DFT results

Crystal & Symmetry & Method & Remark & Formation energy from the elements [eV/atom] \\
\hline
In2GaAlS5O & Cm, No. 8 & GGA-PBEsol & - & -0.86 \\
CaSn2O5 & Cmcm, No. 63 & GGA-PBE & doubtful: it includes the strain energy of another functional's geometry & -1.79 \\